Calculated properties

Task: estimate the r²SCAN result for substitutional nitrogen adjacent to substitutional aluminum in α-Ge.
Answer: Eb (energy cost of separating the pair) for Al(Ge)′ + N(Ge)^• ⇌ (Al(Ge)–N(Ge))^× 1.25 eV and Eb (energy cost of separating the pair) for Al(Ge)′ + N(Ge)′ ⇌ (Al(Ge)–N(Ge))′′ 0.91 eV

Q: What does HSE give for a titanium interstitial in N6Sr5Ti2 (#15) (remark: further charges may be stable)?
A: The charge-state transition level (0/+) referenced to the VBM is 2.32 eV and the donor ionization energy (0/+) is 0.27 eV.

Task: estimate the r²SCAN with HSE06 band edges result for substitutional magnesium on the thulium site in AgSe2Tm (#19) (in the growth that favours it most).
Answer: formation energy E_f of the defect with charge 0 for a Fermi level at the top of the valence band 0.76 eV and formation energy E_f of the defect with charge -1 for a Fermi level at the top of the valence band 0.79 eV

Task: estimate the HSE result for the (001) surface of AlPSe3S (P1) (ending in half a plane of P over SeS, from the bulk band edges).
Answer: electron affinity 4.3 eV

Task: estimate the HSE result for a (001) slab of AgHfS4Y (#74) (outermost layer Hf2S4, subsurface Ag, from the bulk band edges).
Answer: IP 6.3 eV

Q: What does HSE give for the (102) surface of HoBi2O4Cl (P4/mmm) (ending in O over O and Bi, from the bulk band edges) (remark: 4f levels left out)?
A: The IP is 6.4 eV.

Task: estimate the HSE result for substitutional vanadium on the silicon site adjacent to substitutional fluorine on the carbon site in 4H-CSi (#186) (remark: F_C–V_Si(+4) may not be converged).
Answer: Eb (energy cost of separating the pair) for F(C)^••• + V(Si)^• ⇌ (F(C)–V(Si))^•••• -0.20 eV

Q: What does r²SCAN give for a random alloy of Ag0.625Cu0.375GaS2 (#122)?
A: The cell volume per atom is 20 A^3/atom.

Task: estimate the r²SCAN result for the (010) surface of BaSr2O3 (Immm) (ending in BaSr2O3 over BaSr2O3, from the bulk band edges).
Answer: electron affinity 0.6 eV

Task: estimate the r²SCAN+rVV10 result for C5H7N2O3PZn (#14).
Answer: interlayer distance in the bulk crystal 10.30 Å and shortest interlayer contact 2.34 Å

Q: What does r²SCAN give for a (211) slab of C16 RhZr2 (outermost layer Rh, subsurface Zr)?
A: The shift of the outer Rh atoms toward the vacuum, relative to the slab midplane is -0.12 Å.

Q: What does r²SCAN+rVV10 give for a (10-1) slab of Bi5SeY6 (#12) (outermost layer Bi5SeY6, subsurface Bi5SeY6)?
A: The surface energy per unit area is 0.7 J m-2.

Task: estimate the r²SCAN+rVV10 result for a (0001) slab of rhombohedral Bi2Se3 (outermost layer Se, subsurface Bi).
Answer: cleavage energy 18.7 meV/Å^2 and directionally averaged tensile surface stress 0.2 N/m

Q: What does HSE give for substitutional magnesium on the hafnium site in m-HfO2 (remark: shallow levels aren't counted)?
A: The minimum stable charge is -2 e.

Q: What does r²SCAN with HSE06 band edges give for substitutional germanium on the phosphorus site in beta-P4Ru (site 2i at 0.21 0.7 0.88, in the growth that favours it most)?
A: The formation energy E_f of the defect with charge 0 for a Fermi level at the top of the valence band is 1.67 eV and the formation energy E_f of the defect with charge -1 for a Fermi level at the top of the valence band is 1.85 eV.

Task: estimate the HSE result for substitutional aluminum on the tin site adjacent to substitutional aluminum on the tin site in rutile O2Sn (#136).
Answer: Eb (energy cost of separating the pair) for Al(Sn)^× + Al(Sn)^• ⇌ (Al(Sn)–Al(Sn))^• 0.35 eV, Eb (energy cost of separating the pair) for Al(Sn)^× + Al(Sn)^× ⇌ (Al(Sn)–Al(Sn))^× 0.26 eV, Eb (energy cost of separating the pair) for Al(Sn)′ + Al(Sn)^× ⇌ (Al(Sn)–Al(Sn))′ 0.37 eV and Eb (energy cost of separating the pair) for Al(Sn)′ + Al(Sn)′ ⇌ (Al(Sn)–Al(Sn))′′ -0.44 eV

Task: estimate the r²SCAN result for a (110) slab of CdNi4Yb (#216) (outermost layer 2 Ni, subsurface YbNi2Cd and, on the other side, outermost layer YbNi2Cd, subsurface 2 Ni).
Answer: γ_avg 1.79 J m-2 and average of the principal surface stresses (mean of both faces, tension positive) 0.8 N/m

Task: estimate the HSE result for Si on P's site in α-ZnP2 (P43212) (site 8b at 0.18 0.7 0.44).
Answer: charge-state transition level (0/+) referenced to the VBM 0.18 eV, donor ionization energy (0/+) 1.97 eV, acceptor ionization energy (-/0) 0.77 eV and charge-state transition level (-/0) under the CBM 1.38 eV

Q: What does r²SCAN with HSE06 band edges give for a phosphorus vacancy in wurtzite BP?
A: The E_ZPL (electron capture, initial charge +1) is 1.09 eV, the Franck–Condon relaxation energy on electron trapping by the +1 charge state is 0.06 eV, the emission peak energy for radiative electron capture in charge state +1 is 1.04 eV and the emission FWHM at 300 K for electron capture in charge state +1 is 0.13 eV.

Task: estimate the RPA+ on r²SCAN's orbitals result for ruthenium interstitial migration in θ-Al2O3 (1+ charge state, unpaired electrons: 1) (remark: this method missed its lab check).
Answer: diffusion barrier along [0 1 0] 0.73 eV

Task: estimate the r²SCAN+U result for MnO3Si (#15).
Answer: theoretical direct band gap 3.37 eV

Q: What does HSE give for a (210) slab of NaCl-type SeSr (outermost layer SeSr, subsurface SeSr, from the bulk band edges)?
A: The IP is 5.1 eV.

Q: What does r²SCAN with HSE06 band edges give for substitutional magnesium on the yttrium site in F10KY3 (#225)?
A: The number of unpaired electrons (q = +1) is 2, the number of unpaired electrons (q = 0) is 1 and the number of unpaired electrons (q = -1) is 0.00.

Task: estimate the r²SCAN result for a (0001) slab of FLaSe (#194) (outermost layer half a plane of Se, subsurface LaF, from the bulk band edges).
Answer: electron affinity 4.7 eV